Simulation summary

[r2SCAN] TiTaMo(110) surface (I4mm), slab: large: adsorption energy of H2O by r2SCAN = -0.77 eV, adsorption energy of NH3 by r2SCAN = -0.95 eV, adsorption energy of H2O less that of NH3 by r2SCAN = 0.183 eV
[r2SCAN] Sr₂Ag₃Sn (Pmc2₁): formation energy = -0.40 eV/atom
[r²SCAN+rVV10] Sr₃Ta₄O₁₂ (Im-3): mean surface energy of the equilibrium shape = 1.49 J/m², flatness of the equilibrium shape = 1, elongation of the equilibrium shape = 1, sphericity of the equilibrium shape = 0.95, formation energy of a 5 nm particle = -3.117 eV per atom
[G₀W₀@r²SCAN] Ba₂S₃ (I4₁md): calculated band gap by G0W0 = 3.37 eV
[LDA] CoNiSi4 (P4/mmm), (101) surface, no spin: work function = 5.01 eV
[r2SCAN] LiB₆ (Pm-3m): net magnetic moment = 0.00 μB/atom
[r²SCAN+rVV10] NaBaSn (Pnma) (remark: the magnetic order is undecided): net magnetic moment = 0.00 μB/atom
[r²SCAN+rVV10] TlSrCl₃ (Pnma): volume = 31.2 Å³/atom
[r²SCAN+rVV10] PmAgGa₃ (I-4m2): formation energy = -0.55 eV/atom
[a fit to the RPA's screening (on r²SCAN's bands)] scheelite ThGeO₄: inverse range of the screening = 1.44 Å⁻¹
[HSE06] Bi₂TeS₂ (R3m): calculated band gap = 1.15 eV
[r2SCAN] Sc₅Cu₂Sb (I4/mcm): mean energy of a set of vacancies = 1.61 eV
[r2SCAN] stannite Cu2ZnSiS4 (I-42m), (103) surface: surface energy = 0.62 J/m2
[derived from a search for surface states (r²SCAN+rVV10)] monoclinic AgSbS₂ (C2/c) (remark: may differ on a face or cut of like energy): share of the crystal's semilocal gap that the face keeps = 100 %
[r2SCAN] γ-Ca₂SiO₄, neutral oxygen monovacancy: change of the net moment by a vacancy = 0.00 μB
[r²SCAN+rVV10] CuIn2PS2 (I-4m2), (001) surface (remark: may be polar): surface energy = 1.24 J/m2
[PBEsol] Sm₂Ti₂O₇ (Fd-3m) (remark: 4f moments left out): net magnetic moment = 0.00 μB/atom
[PBEsol] SrIn₃ (P6₃/mmc): net magnetic moment = 0.00 μB/atom
[LDA] ThWSi₂(010) surface (Pnma): work function = 3.89 eV
[PBEsol] TiTa2C3 (Immm), (010) surface: surface energy = 1.92 J/m2
[r2SCAN] Cu₄InP₁₀ (R3m): bulk modulus = 68 GPa
[r²SCANh] B20 RuSi: volume = 12.9 Å³/atom
[r2SCAN] BaBe₃O₄(10-10) surface (P-62c): surface energy = 1.19 J/m2
[r²SCAN+rVV10] AgGa (Pmmn): bulk modulus = 94 GPa